Calculated properties

compound & system & functional & remark & shortest bond length I-Cu (to the surface) [Å] & longest bond length I-Cu (to the surface) [Å] & height above the adsorbate-free surface's top heavy atom [Å] \\
\hline
bare Cu(111) slab & I atom (bonded to 3 Cu of the surface; one of 3 alike) of reacted GaI3 (split into GaI (on Cu) and 2 × I (on Cu)), θ = 1.14 nm⁻² & r²SCAN+rVV10 & other products may be lower & 2.65 & 2.68 & 2.3 \\